DFT results

With DFT-r2SCAN, we obtain for the S-O pair (S_O–O_i) in baddeleyite-type hafnium oxide a metastable trap level Et − Ev (-1/-2) of 1.89 eV.
Calculations on the C-Li pair (C_O–Li_i) in beta-gallium oxide (space group C2/m) with DFT-r2SCAN yield a metastable trap level Et − Ev (+2/+1) of 0.87 eV, a metastable trap level Et − Ev (+1/0) of 2.74 eV and a metastable trap level Et − Ev (0/-1) of 2.11 eV.
Calculations on the In-In pair (In_Cd–In_Cd) in zinc blende cadmium telluride with DFT-HSE06 yield a metastable trap level Et − Ev (+2/+1) of 1.48 eV, a metastable trap depth Ec − Et (+2/+1) of 0.03 eV, a metastable trap level Et − Ev (+1/0) of 1.47 eV and a metastable trap depth Ec − Et (+1/0) of 0.04 eV.
Calculations on the Cl-vacancy pair (Cl_S–V_S) in sphalerite (zinc sulfide) with DFT-r2SCAN yield a metastable trap level Et − Ev (+3/+2) of 1.02 eV and a metastable trap level Et − Ev (+2/+1) of 0.27 eV.
Calculations on the H-H pair (H_i–H_i) in zircon (ZrSiO4) with DFT-r2SCAN yield a metastable trap level Et − Ev (+2/+1) of 4.56 eV, a metastable trap level Et − Ev (+1/0) of 1.31 eV, a metastable trap level Et − Ev (0/-1) of 5.24 eV and a metastable trap level Et − Ev (-1/-2) of 4.30 eV.
Calculations on the Al-C pair (Al_Zr–C_O) in monoclinic zirconia (space group P21/c) with DFT-HSE06 yield a metastable trap level Et − Ev (-1/-2) of 3.47 eV, a metastable trap depth Ec − Et (-1/-2) of 1.74 eV, a metastable trap level Et − Ev (-2/-3) of 3.31 eV and a metastable trap depth Ec − Et (-2/-3) of 1.90 eV.
With DFT-HSE06, we obtain for the Mg-W pair (Mg_Hf–W_Hf) in HZO (space group Pc) (ordered arrangement of the alloy atoms) a metastable trap level Et − Ev (-3/-4) of 5.32 eV and a metastable trap depth Ec − Et (-3/-4) of 0.26 eV.
With PBE0, we obtain for the B-Si pair (B_Si–Si_Hf) in zircon-type hafnium silicate a metastable trap level Et − Ev (+1/0) of 0.86 eV.
With DFT-r2SCAN, we obtain for the N-Si pair (N_As–Si_Ga) in zinc blende gallium arsenide a metastable trap level Et − Ev (+1/0) of 0.97 eV and a metastable trap level Et − Ev (0/-1) of 0.89 eV.
Calculations on the Hf-O pair (Hf_In–O_i) in bixbyite indium oxide with DFT-HSE06 yield a metastable trap level Et − Ev (+1/0) of 2.39 eV, a metastable trap depth Ec − Et (+1/0) of 0.21 eV, a metastable trap level Et − Ev (0/-1) of 1.75 eV and a metastable trap depth Ec − Et (0/-1) of 0.85 eV.
With DFT-HSE06, we obtain for the vacancy-H pair (V_Ti–H_i) in rutile (titanium dioxide) (remark: sensitive to the host's soft mode; the host may rearrange around v_Ti–H_i(+1); the host may rearrange around v_Ti–H_i(0)) a metastable trap level Et − Ev (+1/0) of 1.27 eV and a metastable trap depth Ec − Et (+1/0) of 2.11 eV.
With DFT-r2SCAN, we obtain for the B-Mg pair (B_Si–Mg_Si) in alpha-quartz silica (remark: the host may rearrange around B_Si–Mg_Si(+2)) a metastable trap level Et − Ev (+2/+1) of -0.39 eV.
With DFT-r2SCAN, we obtain for the Zn-H pair (Zn_Ga–H_i) in cubic gallium phosphide a metastable trap level Et − Ev (-1/-2) of 1.17 eV.
With DFT-r2SCAN, we obtain for the Li-H pair (Li_Zn–H_i) in sphalerite zinc selenide a metastable trap level Et − Ev (-1/-2) of 1.19 eV.
Calculations on the N-P pair (N_C–P_Si) in 4H-silicon carbide (space group P63mc) with DFT-HSE06 yield a metastable trap level Et − Ev (+2/+1) of 2.07 eV, a metastable trap depth Ec − Et (+2/+1) of 1.07 eV, a metastable trap level Et − Ev (+1/0) of 1.98 eV and a metastable trap depth Ec − Et (+1/0) of 1.16 eV.
With DFT-HSE06, we obtain for the C-O pair (C_N–O_N) in 2H-aluminum nitride a metastable trap level Et − Ev (-1/-2) of 5.44 eV and a metastable trap depth Ec − Et (-1/-2) of 0.16 eV.
Calculations on N on O's site next to interstitial Li in wurtzite ZnO (space group P63mc) with DFT-HSE06 yield a metastable trap level Et − Ev (+3/+2) of 0.02 eV and a metastable trap depth Ec − Et (+3/+2) of 2.51 eV.
Calculations on the Al-N pair (Al_Sn–N_O) in cassiterite (tin dioxide) with DFT-r2SCAN (remark: Al_Sn–N_O(+3) has rearranged away from the named sites) yield a metastable trap level Et − Ev (+3/+2) of 1.13 eV.
With PBE0, we obtain for Al on B's site in h-BN (space group P63/mmc) a metastable trap level Et − Ev (0/-1) of 5.58 eV.
With DFT-HSE06, we obtain for Be on Ga's site next to Mg on Ga's site in wurtzite GaN (space group P63mc) a metastable trap level Et − Ev (0/-1) of 0.31 eV and a metastable trap depth Ec − Et (0/-1) of 2.89 eV.
With DFT-HSE06, we obtain for the Al-vacancy pair (Al_Zn–V_In) in IGZO (space group P2/m) (ordered arrangement of the alloy atoms) (remark: Al_Zn–v_In(+1) can rearrange into a lower defect; the host may rearrange around Al_Zn–v_In(+1); Al_Zn–v_In(0) can rearrange into a lower defect; Al_Zn–v_In can rearrange into a lower defect) a metastable trap level Et − Ev (+1/0) of 1.48 eV and a metastable trap depth Ec − Et (+1/0) of 1.50 eV.
Calculations on the B-B pair (B_Mg–B_Mg) in rock salt magnesium oxide with DFT-r2SCAN yield a metastable trap level Et − Ev (+2/+1) of 3.63 eV and a metastable trap level Et − Ev (+1/0) of 2.14 eV.
With DFT-r2SCAN, we obtain for the vacancy-H pair (V_O–H_i) in bixbyite scandium oxide a metastable trap level Et − Ev (+3/+2) of 2.49 eV.
Calculations on the Ge-H pair (Ge_La–H_i) in hexagonal lanthanum oxide (space group P-3m1) with DFT-r2SCAN (remark: the host may rearrange around Ge_La–H_i(0)) yield a metastable trap level Et − Ev (+1/0) of 1.78 eV and a metastable trap level Et − Ev (0/-1) of 3.92 eV.